Simulation summary

crystal & space group & case & functional & remark & result \\
\hline
α-cristobalite SiO$_2$(101) with 4.9 ≡Si-OH per nm² (one OH per surface Si bearing it) & - & etch step (*NH)3SiF + H2O(g) → (*NH)2SiF(OH) + *NH2 (H2O breaking the Si-N back bond; NH in place of three of the site's O neighbours), periodic surface cell, 1.63 nm² in area & transition-state theory on ωB97M-V//r2SCAN+rVV10 with a CCSD(T) cluster correction & r2SCAN+rVV10 missed its lab check on barriers & log10 of the rate per empty site in s⁻¹ for gas-phase reactant at 1 Torr crossing the barrier at 25 °C -15.1; log10 of the rate per empty site in s⁻¹ for gas-phase reactant at 1 Torr crossing the barrier at 250 °C -8.0; log10 of the rate per empty site in s⁻¹ for gas-phase reactant at 1 Torr crossing the barrier at 600 °C -4.1; log10 of the first-order rate constant in s⁻¹ for reaction of the adsorbed reactant at 25 °C -14.5; log10 of the first-order rate constant in s⁻¹ for reaction of the adsorbed reactant at 250 °C -3.1; log10 of the first-order rate constant in s⁻¹ for reaction of the adsorbed reactant at 600 °C 2.9 \\
a free-standing (001) film of 5 cation layers cut from non-polar orthorhombic (Pbcn) HfO2 & - & indexed on a 4.9 × 5.7 × 5.2 Å cell, bare & r2SCAN+rVV10 & the same calculation in HSE06 missed its lab check; the k-mesh can miss a band edge & IP (bulk VBM, average of both sides) 7.67 eV \\
capture of a free electron by vapor-phase Fe(PF$_3$)$_3$ with dissociation to Fe(PF$_3$)$_2$⁻ + PF$_3$ & - & - & ωB97M-V//ωB97X-D3(BJ) & not checked against measurements & thermodynamic threshold (T = 0 K) 0.07 eV \\
a-InGaZnO$_4$ cooled at a rate of 270 × 10¹² K/s & - & Zn atom (bonded to 4 O at 1.89 to 2.03 Å), pristine structure from quench run 6 & LAK on r2SCAN geometries & such values missed their lab check; a learned potential made the glass & ⁶⁷Zn quadrupolar coupling constant C_Q -19.9 MHz \\
HfO$_2$/InP(001) stack (In-terminated substrate) & - & In atom (bonded to 4 P at 2.54 to 2.55 Å; 6.5 Å into the InP from the interface) in a stack & PBEsol ΔSCF on HSE06 geometries & atoms' shifts narrowly missed their lab check; one small model of the interface & In 3d BE shift (reference: mean peak position inside the InP) 0.00 eV; In 3d BE shift due to initial-state effects, relative to the average BE inside the InP 0.00 eV; final-state contribution to the In 3d core-level shift relative to the mean line inside the InP 0.00 eV \\
bilayer of H-MoSTe (S-Mo-Te from the bottom) on WSe2 in AbA AbA stacking & - & bottom-up stacking notation, uppercase anions, strained into a commensurate 1×1 cell & DFT-LDA & not checked against measurements & relative energy with respect to AbA BcB stacking 87.38 meV per unit cell; perpendicular distance between facing atomic planes of neighbouring layers 3.687 Å; electrostatic potential of the top vacuum region relative to the bottom one 1335.7 mV \\
bond-breaking step Rh(CH$_2$CHCH$_2$)$_3$* → Rh(CH$_2$CHCH$_2$)$_2$(CH$_2$CHCH)* + H* on hydrogen-precovered rhodium (111), 5.1 H nm⁻² & - & slab area 1.57 × 10⁻¹⁴ cm² per cell & rev-vdW-DF2 & - & C-H separation at the saddle point for the dissociating bond 1.56 Å; ν$_{imag}$ of the transition state (magnitude, slab frozen) 824 cm⁻¹; net QTAIM charge on the adsorbate in the transition state 0.06 e; ZPVE correction to the forward barrier height -0.22 eV \\
an O vacancy with added H and F near the interface of amorphous Al2O3 on amorphous InGaZn4O7 & - & 0.2 Å into the amorphous Al2O3 from interface 1 & HSE & one site in one model & net magnetic moment (spin only) in charge state +2 0.00 Bohr magnetons \\
SiO$_2$/Si(001) (model 3) & - & Si atom (bonded to 1 O at 1.66 Å and 3 Si at 2.29 to 2.61 Å; 1.4 Å from the defect's centre; 0.9 Å into the Si from the interface) at an O vacancy (charge 0; 0.4 Å into the Si from the interface) in a stack & HSE06 ΔSCF & atoms' shifts narrowly missed their lab check; one small model of the interface; the frozen core made Si's shifts 12% too large in test molecules & BE(Si 2p) − mean BE(Si 2p inside defect-free Si) 0.87 eV \\
Ge & Fd-3m & In on Ge's site at the extrinsic stacking fault on (111), charge 0, with its carrier, as in a heavily doped crystal, relative to its site in the bulk & r2SCAN (VASP) & not checked against measurements & E$_{site}$ at d = 1.2 Å from the fault center (cubic layer) -0.032 eV; site energy at 2.0 Å from the fault center (hexagonal stacking) -0.057 eV; site energy at 4.5 Å from the fault center (hexagonal stacking) -0.049 eV; E$_{site}$ at d = 5.3 Å from the fault center (cubic layer) -0.027 eV; E$_{site}$ at d = 8.6 Å from the fault center (cubic layer) -0.003 eV \\
reactant complex of the gas-phase abstraction Rh(Me-amd)(CO)2 + OH → Rh(CH3NC(CH2)NCH3)(CO)2 + H2O & - & doublet; Me-amd: N,N'-dimethylacetamidinate & ωB97M-V//ωB97X-D3(BJ) & not checked against measurements & 298 K enthalpy referenced to the isolated reactants -112.4 kJ/mol \\
Si & - & complex formed by the nitrogen interstitial and the carbon interstitial, charge 0, spin 1/2, about Cs symmetry, nucleus: Si with 4 Si at 2.32 to 2.36 Å, 3.42 Å from the atom with the most spin, mean of 2 alike & DD-PBE0 on HSE06 geometries & - & spin-up minus spin-down electron count in the atom's Voronoi cell 0.039 electrons \\
gas-phase dissociative electron attachment e⁻ + Si(OH)(OtBu)3 → Si(OH)(OtBu)2⁻ + OtBu & - & - & B2GP-PLYP-D3(BJ)//ωB97X-D3(BJ) & not checked against measurements & thermodynamic threshold (T = 0 K) 4.25 eV \\
AlCpI2 adsorbed on Al/Co-terminated CoAl(110) & - & - & r2SCAN+rVV10//rev-vdW-DF2 & the same calculation in rev-vdW-DF2 missed its lab check on binding energies; a bond is so stretched that an adsorbate may be little more than its pieces; close to its periodic image, so may depend on the cell's size; the slab's lower magnetic state isn't used & Gibbs free energy change on adsorption (harmonic) at 200 °C and 10 Pa -3.21 eV; Gibbs free energy change on adsorption (harmonic) at 300 °C and 10 Pa -2.89 eV; Gibbs free energy change on adsorption (harmonic) at 400 °C and 10 Pa -2.57 eV \\
BuSH adsorbed on a free monolayer of MoS2 & - & adsorbed as the whole molecule, 0.72 per square nanometre & ωB97M-V//r2SCAN+rVV10 & not checked against measurements & adsorbate binding energy E$_b$ (more negative = stronger binding) -0.58 eV \\
amorphous InGaZnO_x (In/Ga/Zn molar ratio 2/1/1) & - & O atom (bonded to 1 In, 1 Ga and 1 Zn at 1.90 to 2.07 Å), pristine structure from quench run 4 & r²SCAN & such values missed their lab check; a learned potential made the glass & NQCC C_Q for ¹⁷O 5.97 MHz; asymmetry η$_Q$ of the quadrupole coupling tensor 0.40 \\